Calculated properties

| crystal | case | method | remark | lowest unoccupied energy level of the slab relative to vacuum after the reaction step and removal of any gaseous product [eV] |
|---|---|---|---|---|
| H-Ge(100) surface (2×1, 1 H on each dimer atom) | etch step (*Ge)2(*GeH)GeH + HF(g) + NH3(g) → (*Ge)2(*GeH)GeF + H2(g) + NH3(g) (HF replacing H, with NH3 as the proton's relay), 1.28 nm² cell | r2SCAN+rVV10 | its k-points omit Γ, so the gap may be too wide | -3.83 |
| H-terminated Si(111) (one H per surface Si atom) | etch step (*Si)GeHCl2 + HCl(g) → *SiH + GeHCl3(g) (HCl breaking the last Ge-Si back bond), 1.15 nm² cell | HSE06-D3(BJ)//r2SCAN+rVV10 | its k-points omit Γ, so the gap may be too wide | -3.42 |